Simulation summary

Calculations on Ni34Zn12N11 in P4/mmm with DFT (r2SCAN) yield a mass per unit volume of 8.02 g/cm³, a decomposition energy ΔEd (compound minus competing phases) of 46 meV per atom, a cohesion energy of 4.14 eV per atom and a DOS(EF) of 0.67 per eV per atom.
Calculations on Mg3CoO4 in Pm-3m with r²SCAN+U yield an average volume per atom of 9 Å³ per atom.
Calculations on Pb2NiF6 in I4/mmm with r²SCAN+U+rVV10 yield a site magnetic moment (max.) of 1.72 μB, a Js of 0.00 T and an E(lowest non-FM order) − E(FM) of -60 meV per magnetic atom.
Calculations on SrZnO2 in Pnma with DFT (r2SCAN) yield a mass per unit volume of 5.59 g/cm³, a decomposition energy ΔEd (compound minus competing phases) of -13 meV per atom and a cohesion energy of 4.56 eV per atom.